DFT results

formula & space group & system & theory & remark & result \\
\hline
ordered Mg0.75Zn0.25O & No. 65 & - & PET-OMAD-S (machine-learned potential) & - & Debye characteristic temperature from elastic data 767.3 K \\
AgAsO3 & No. 15 & +3.6% shear deformation between [100] and [010] & PBE0@PBE & - & computed smallest direct gap 3.060 eV \\
ScBiSe2Te & - & sheet & HSE06 & - & computed electronic band gap 2.04 eV \\
SnAl2 & Immm & +1.6% biaxial strain in the (010) plane & r2SCAN+D3(BJ) & - & computed electronic band gap 0.00 eV \\
ordered Hf0.5Ti0.5WO5 & No. 25 & - & PBE & - & computed electronic band gap 0.16 eV \\
MgAl2SnO6 & No. 155 & - & MACE-MPA-0+D3(BJ) (machine-learned potential) & - & ΔE_f -2.63 eV atom⁻¹ \\
Cd4STe2Se & Pmm2 & - & PBE+D3 & - & volume 30.6 A^3/atom \\
NaInW2O8 & P2 & on the lattice of CuInW2O8 & WC & - & computed smallest direct gap 3.171 eV \\
PtAu & No. 187 & - & PBEsol & doubtful & DOS within ~0.2 eV of E_F 0.505 states/eV per atom \\
InAlSb2 & R3m & -0.75% biaxial strain in the (0001) plane & PBEsol & - & lattice parameter a 4.450 Å; c-axis lattice parameter 22.07 Å; crystal density 5.071 g cm⁻³; mean distance to the closest neighbouring atom 2.700 Å; minimum distance from In to its nearest neighbors 2.773 Å; d_max from In to its first coordination shell 2.817 Å \\
Co2AgCu2 & No. 166 & - & PET-OMat-S (machine-learned potential) & - & lowest zone-center optical phonon frequency (negative if imaginary) 50.62 cm⁻¹ \\
CoCu3 & R-3m & -4.5% biaxial strain in the (11-20) plane & MEAM (force field) & - & volume 11.2 A^3/atom \\
V2Co3Cu3 & No. 12 & - & PET-OMat-S (machine-learned potential) & - & bulk elastic modulus 185 GPa \\
stishovite (SiO2) & No. 136 & - & PBE+D3(BJ) & - & relative energy vs. the P213 polymorph 1.41 meV per atom \\
SrZrFe4 & No. 216 & P = 8 GPa & r²SCAN & - & magnetic moment per atom 1.25 μ_B/atom \\
La2Ru6InSi3 & No. 25 & - & MACE-MPA-0 (machine-learned potential) & doubtful: it relaxed to a cell whose proportions differ from the given one's by over 8% & bulk elastic modulus 132 GPa \\